DFT results

## PdCrO₄ (No. 65)
DFT-HSE06 results
calculated minimum direct band gap: 1.75 eV

## HgAl₂O₄ (No. 227)
HSEsol results
calculated minimum direct band gap: 2.97 eV
calculated E_g^SOC: 2.87 eV
ρ: 7.18 g/cc

## CuInGeSe₄ (No. 82)
DFT-HSE06 results
calculated minimum direct band gap: 1.74 eV
calculated E_g^SOC: 1.63 eV
lab value: CuInGeSe4 (tetragonal): band gap 1.3 eV

## MnTi3O8 (C2/m)
DFT-HSE06 results
calculated minimum direct band gap: 3.47 eV
ρ: 3.67 g/cc
energy relative to competing phases: 52 meV/atom